Calculated properties

## KLiMn<sub>5</sub>Cu<sub>2</sub>As<sub>5</sub> (No. 115)
r2SCAN results
maximum local magnetic moment: 3.94 Bohr magnetons
saturation magnetisation μ_0M_s: 0.00 T
absolute spin polarisation at the Fermi level: 0.00 %
energy of the lowest non-ferromagnetic order relative to the ferromagnetic state: -334 meV per magnetic atom

## Co<sub>2</sub>NiGa<sub>2</sub> (No. 139)
r2SCAN+rVV10 results
maximum local magnetic moment: 1.66 Bohr magnetons
saturation magnetisation μ_0M_s: 0.63 T
absolute spin polarisation at the Fermi level: 53 %
energy of the lowest non-ferromagnetic order relative to the ferromagnetic state: 17 meV per magnetic atom

## NiPtGeO<sub>5</sub> (No. 2)
r2SCAN+U results
maximum local magnetic moment: 1.68 Bohr magnetons
saturation magnetisation μ_0M_s: 0.00 T
energy of the lowest non-ferromagnetic order relative to the ferromagnetic state: -1 meV per magnetic atom

## YNiTiS<sub>5</sub> (No. 143)
r2SCAN+rVV10 results
maximum local magnetic moment: 1.07 Bohr magnetons
saturation magnetisation μ_0M_s: 0.02 T
absolute spin polarisation at the Fermi level: 61 %

## CrMn<sub>4</sub>C<sub>3</sub> (No. 63)
PBEsol results
remark: the magnetic order is undecided
maximum local magnetic moment: 0.76 Bohr magnetons
saturation magnetisation μ_0M_s: 0.00 T
absolute spin polarisation at the Fermi level: 0.00 %
energy of the lowest non-ferromagnetic order relative to the ferromagnetic state: -3 meV per magnetic atom

## Y<sub>3</sub>NiO<sub>6</sub> (No. 148)
r2SCAN+U results
remark: the magnetic order is undecided
maximum local magnetic moment: 1.73 Bohr magnetons
saturation magnetisation μ_0M_s: 0.09 T
energy of the lowest non-ferromagnetic order relative to the ferromagnetic state: 0.0 meV per magnetic atom

## CrAu<sub>7</sub>Bi (No. 38)
r2SCAN results
maximum local magnetic moment: 3.76 Bohr magnetons
saturation magnetisation μ_0M_s: 0.00 T
absolute spin polarisation at the Fermi level: 0.00 %
energy of the lowest non-ferromagnetic order relative to the ferromagnetic state: -56 meV per magnetic atom

## K<sub>3</sub>LiMgMn<sub>2</sub>Zn<sub>7</sub>InP<sub>9</sub> (No. 8)
r2SCAN results
maximum local magnetic moment: 3.94 Bohr magnetons
saturation magnetisation μ_0M_s: 0.00 T
energy of the lowest non-ferromagnetic order relative to the ferromagnetic state: -131.4 meV per magnetic atom

## Co<sub>2</sub>N (No. 65)
PBEsol results
maximum local magnetic moment: 0.77 Bohr magnetons
saturation magnetisation μ_0M_s: 0.50 T
absolute spin polarisation at the Fermi level: 28 %
energy of the lowest non-ferromagnetic order relative to the ferromagnetic state: 7 meV per magnetic atom

## Hf2Ti3Co8Sn3 (Pm-3m)
r2SCAN results
maximum local magnetic moment: 1.28 Bohr magnetons
saturation magnetisation μ_0M_s: 0.40 T
absolute spin polarisation at the Fermi level: 100 %
energy of the lowest non-ferromagnetic order relative to the ferromagnetic state: 107 meV per magnetic atom

## YCoIn2 (P2/m)
r2SCAN results
remark: the magnetic order is undecided
maximum local magnetic moment: 1.95 Bohr magnetons
saturation magnetisation μ_0M_s: 0.23 T
absolute spin polarisation at the Fermi level: 6 %
energy of the lowest non-ferromagnetic order relative to the ferromagnetic state: 0.0 meV per magnetic atom

## W2Fe3Co (R-3m)
r2SCAN results
maximum local magnetic moment: 2.53 Bohr magnetons
saturation magnetisation μ_0M_s: 1.39 T
absolute spin polarisation at the Fermi level: 6 %
energy of the lowest non-ferromagnetic order relative to the ferromagnetic state: 55 meV per magnetic atom

## Sr<sub>4</sub>RuO<sub>6</sub> (No. 167)
r2SCAN results
maximum local magnetic moment: 1.17 Bohr magnetons
saturation magnetisation μ_0M_s: 0.00 T
energy of the lowest non-ferromagnetic order relative to the ferromagnetic state: -7 meV per magnetic atom

## IrV<sub>2</sub>O<sub>7</sub> (No. 2)
r2SCAN+rVV10 results
maximum local magnetic moment: 0.43 Bohr magnetons
saturation magnetisation μ_0M_s: 0.07 T
absolute spin polarisation at the Fermi level: 99 %
energy of the lowest non-ferromagnetic order relative to the ferromagnetic state: 11 meV per magnetic atom

## Fe<sub>16</sub>Al<sub>4</sub>Ge<sub>3</sub>O<sub>32</sub> (No. 1)
r2SCAN results
maximum local magnetic moment: 3.71 Bohr magnetons
saturation magnetisation μ_0M_s: 1.26 T
energy of the lowest non-ferromagnetic order relative to the ferromagnetic state: -59 meV per magnetic atom

## HfFe<sub>3</sub>Ag<sub>2</sub>As<sub>4</sub> (No. 129)
r2SCAN+rVV10 results
remark: the magnetic order is undecided
maximum local magnetic moment: 2.85 Bohr magnetons
saturation magnetisation μ_0M_s: 0.00 T
absolute spin polarisation at the Fermi level: 0.00 %
energy of the lowest non-ferromagnetic order relative to the ferromagnetic state: -1 meV per magnetic atom